Simulation summary

According to DD-PBE0 on HSE06 geometries, an O monovacancy in HfSiO4 in I4_1/amd, tetragonal (q = +1, S = 1/2, approximate Cs symmetry) (remark: this charge is never the stable one) has a combined contribution of all hafnium atoms to the net spin magnetisation of 0.12 electrons, a combined contribution of all oxygen atoms to the net spin magnetisation of 0.34 electrons and a combined contribution of all silicon atoms to the net spin magnetisation of 0.54 electrons. According to HSE06 on r2SCAN geometries, an In atom (with a share of the trapped electrons; neighbours O at 2.15, 2.21, 2.24 and 2.35 Å; nearest metal Ga at 2.71 Å; 4.44 Å from the defect) at an O vacancy holding one H (charge -1; as H on metal; the missing O was bonded to 2 In and 2 Ga; nearest metals Ga at 1.8 Å, Ga at 2.2 Å, In at 2.3 Å, In at 2.3 Å and Ga at 3.4 Å) in amorphous multicomponent oxide with In, Ga and Zn cations in a mole ratio of 4:1:1 (remark: such values missed their lab check, which had only other elements; a learned potential made the glass; the structure isn't a minimum in HSE06; it may ionize in a larger cell; metals trap two of the electrons, and in HSE06 such forms are almost never as stable as charge +1) has a ¹¹⁵In nuclear quadrupole coupling constant (C_Q) of -249 MHz and an asymmetry ηQ of the quadrupole coupling tensor of 0.60. According to GGA-PBEsol, Re on Al's site paired with one Al vacancy in ReAl6 in Cmcm, orthorhombic (remark: the same calculation in r2SCAN missed its lab check on diffusion in compounds) has an effective defect formation energy in the stoichiometric compound at 300 °C of 3.03 eV. At the rev-vdW-DF2 level, the reaction Co(acac)3* → Co(CH3C(O)CHC(CH2)O)(acac)2* + H* on Si-terminated CoSi2(111) (acac: acetylacetonate) shows a length of the breaking C-H bond in the transition state of 1.49 angstrom, an absolute value of the transition-state imaginary frequency, frozen slab of 1218 cm-1, a net adsorbate charge at the transition state from Bader analysis of -1.35 e and a ΔE_ZPE‡ for the forward reaction of -0.15 eV. According to rev-vdW-DF2, the reaction MoCp(CO)(NO)* → MoCp(NO)* + CO* on Mo(111) (remark: a reactant or product has no intact minimum; further bonds break past the saddle) has a length of the breaking Mo-C bond in the transition state of 2.60 angstrom, an absolute value of the transition-state imaginary frequency, frozen slab of 95 cm-1, a net adsorbate charge at the transition state from Bader analysis of -2.86 e and a ΔE_ZPE‡ for the forward reaction of -0.16 eV. At the scalar-relativistic LDA level, an isolated neutral Ca–Xe atom pair (spin treatment: unrestricted, state: lowest found) (remark: unlike r2SCAN's) shows a number of spin-up minus spin-down electrons with the atoms 1.2 Å apart of 2 and a number of spin-up minus spin-down electrons with the atoms 1.3 Å apart of 2. According to r2SCAN+rVV10, a 6-atom Co cluster on Co(0001) (unreacted with the surface) (remark: this method missed its lab check; a larger cell may hold a lower, longer shape) has an energy of the heaped or upright form less the flat-lying form of 1.08 eV. According to r2SCAN-D4/SMD//B3LYP-D4, the cleavage by aqueous HF of the Ge–N bond in a Ge(OH)3-NHGe(OH)3 cluster modeling the oxidized surface of germanium nitride (explicit solvation by 3 further H2O, 1 mol dm⁻³ etchant, by an associative mechanism) (remark: this method missed its lab check; the change with temperature is unreliable) has a decadic logarithm of the Eyring–Polanyi rate per bond in s⁻¹ at 80 °C with etchant at 1 mol dm⁻³ of 9.0. According to HSE06, As on N's site in beta-Si3N4 in P63/m (charge +1, spin 1/2, on the N site with 3 Si at a mean 1.73 Å, about C3h symmetry, nucleus: N with 3 Si at 1.73 Å, 5.77 Å from the atom with the most spin, mean of 2 alike) (remark: this charge is never the stable one) has a ¹⁴N A-tensor eigenvalue of smallest magnitude of 0.24 MHz, an intermediate-magnitude principal value of the ¹⁴N hyperfine tensor of 0.24 MHz, a ¹⁴N hyperfine A-tensor eigenvalue with the largest absolute value of 1.20 MHz and a core-polarization contribution to the ¹⁴N isotropic hyperfine coupling constant of -0.27 MHz. According to ωB97M-V/C-PCM//B3LYP-D4, the H3PO4-aided aqueous reaction of water with the SiGe model cluster Si(GeH3)(OH)2-GeH3 that breaks the Si–Ge bond (explicit solvation by 3 further H2O, 1 mol dm⁻³ etchant, by an associative mechanism) (remark: this method missed its lab check) has a Gibbs free energy change from the separated reactants to the product complex at 25 °C of -78.8 kJ/mol. At the HSE06 level, tetragonal ZrH2 (at the r2SCAN equilibrium geometry) shows a ρ₀λ product along a (constant mean free path approximation) of 20.0 ×10⁻¹⁶ Ω m², a ρ₀λ product along c (constant mean free path approximation) of 18.4 ×10⁻¹⁶ Ω m² and a ρ0λ from the directionally averaged conductivity in the constant-mean-free-path approximation of 19.4 ×10⁻¹⁶ Ω m². According to ωB97X-D3(BJ), gaseous W(OH)ClF4 has a permanent electric dipole moment (μ) of 3.58 D. According to B2GP-PLYP-D3(BJ)//ωB97X-D3(BJ), gaseous In(dmae) (name: (2-dimethylaminoethoxo)indium) (remark: not checked against measurements) has an IE_v of 7.80 eV and an AIE of 7.59 eV. According to HSE06 + transition-state theory with r2SCAN prefactors, H at an interstitial site in amorphous In-Ga-Zn oxide (In:Ga:Zn = 1:2:1 at. ratio) (171-atom cell, configuration 1) (remark: a learned potential made the glass; the activation energy is too high, to judge by measurements) has a log10(D [cm²/s]) (q = +1, T = 100 °C) of -19.2, a log10(D [cm²/s]) (q = +1, T = 200 °C) of -15.3, a log10(D [cm²/s]) (q = +1, T = 300 °C) of -12.8 and a log10(D [cm²/s]) (q = +1, T = 400 °C) of -11.1. According to RPBE//r2SCAN+rVV10, the reaction SiCl2(g) → SiCl2* (addition to dangling bonds; the Si atom bridges the two sites) at neighbouring atoms of two dimers in one row (bare Ge and bare Ge) on clean Si(001)-(2×1) (surface supercell of 2.36 nm²) (remark: not checked against measurements; a state with two lone dangling bonds may have a lower, spin-polarized form) has an overall reaction energy, from the separated reactants to the product of -1.15 eV. At the r²SCAN level, the (211) twin boundary in C11b MoSi2 (remark: not checked against measurements) shows a specific grain boundary energy of 1.551 J m-2 and an excess volume divided by interface area, δV of 0.22 angstrom. At the HSE06 on r2SCAN geometries level, an H atom (neighbours Ga at 1.63 Å (which has 3 O), In at 2.29 Å (4 O), In at 2.34 Å (5 O); nearest O at 2.64 and 2.65 Å) at an O vacancy holding one H (charge +1; as H on metal; the missing O was bonded to 2 In, 1 Ga and 1 Zn; nearest metals Ga at 1.8 Å, In at 2.2 Å, In at 2.3 Å, Zn at 2.4 Å and In at 3.6 Å) in amorphous InGaZnO4 (cooled at 270 K/ps) (remark: such values missed their lab check, which had only other elements; a learned potential made the glass) shows a C_Q(²H) of 0.060 MHz and an asymmetry ηQ of the quadrupole coupling tensor of 0.16. At the RPBE//rev-vdW-DF2 level, CH3CH2CHC(a) → CH2CH2CHC(a) + H(a) on the Rh(211) facet shows a transition-state energy relative to the adsorbed reactant of 0.75 eV. According to DD-RSH-CAM, an interstitial As atom in monoclinic HfO2 in P2_1/c, monoclinic (remark: a lower state may be missing; this method missed its lab check) has a (+3/+1) thermodynamic transition level above the valence band edge of 3.86 eV, a (+3/+1) thermodynamic transition level below the conduction band edge of 2.93 eV, a (+1/-1) thermodynamic transition level above the valence band edge of 4.92 eV, a (+1/-1) thermodynamic transition level below the conduction band edge of 1.87 eV, a (-1/-3) thermodynamic transition level above the valence band edge of 5.13 eV and a (-1/-3) thermodynamic transition level below the conduction band edge of 1.65 eV. At the ωB97M-V//ωB97X-D3(BJ) level, the gas-phase ion-pair formation e⁻ + SeCl(NMe2) → Se(NMe2)⁺ + Cl⁻ + e⁻ (remark: not checked against measurements) shows a thermochemical onset at 0 K of 6.72 eV. At the ωB97M-V//ωB97X-D3(BJ) level, the gas-phase dissociation Rh(CNMe) → Rh + CNMe (CNMe: methyl isocyanide) (remark: not checked against measurements; a ground state's spin is unsure; an atom's spin-orbit lowering may be too small) shows a bond dissociation energy (BDE) at 0 K of 2.11 eV. According to rev-vdW-DF2, the elementary step NiO(CH2CHCH2)* + * → NiO* + CH2CHCH2* on Ni(111) has a length of the breaking Ni-C bond in the transition state of 3.05 angstrom, an absolute value of the transition-state imaginary frequency, frozen slab of 50 cm-1, a net adsorbate charge at the transition state from Bader analysis of -0.80 e and a ΔE_ZPE‡ for the forward reaction of -0.01 eV. According to LC-ωPBE-D3(BJ)/SMD//B3LYP-D4, cleavage of the Si–C bond in Si(OSiH3)2(OH)-CH3, a molecular model of low-k organosilicate glass, by aqueous HF (explicit solvation by 3 further H2O, 1 mol dm⁻³ etchant, by an associative mechanism) (remark: this method missed its lab check) has a relative Gibbs energy of the pre-reactive complex (25 °C, separated reactants as zero) of 26.5 kJ/mol, a relative Gibbs free energy of TS1 (Si-F bond forming and 2 H transfers, 25 °C, separated reactants set to zero) of 71.4 kJ/mol, a ΔGIM relative to the sum of the isolated reactants (adduct intermediate, T = 25 °C) of 64.7 kJ/mol, a G(TS2) − ΣG(isolated reactants) for Si–C bond breaking with H transfer at 25 °C of 174.4 kJ/mol and a Gibbs free energy change from the separated reactants to the product complex at 25 °C of -76.5 kJ/mol. At the HSE06 on r2SCAN+rVV10 geometries level, In:ZrO2 in the antipolar Pbca phase, 12.5 cation% In, with compensating V_O on 3.12% of O sites (no applied stress, one SQS realization with cell contents Zr28In4O62) (remark: not checked against measurements) shows an offset of the highest occupied level from that of the polar Pca2_1 phase, aligned at the anions of -0.09 eV and a CBM position referenced to the CBM of the polar Pca21 phase, using anion alignment of 0.13 eV.